1. Nb₂N (diniobium nitride) [No. 162], hafnium impurity atoms dissolved, Δμ_i ≤ 0 and vacancy E_f ≥ 0 as the only bounds on the rich limits, no limits from other compounds: PBEsol on r2SCAN geometries (remark: the same calculation in r2SCAN missed its lab check) Nb-rich equilibrium activation enthalpy of diffusion via V_Nb, with its most stable site as the zero of energy 6.38 eV, equilibrium E_a for Nb-vacancy-assisted diffusion from the ground-state site, N-rich 4.77 eV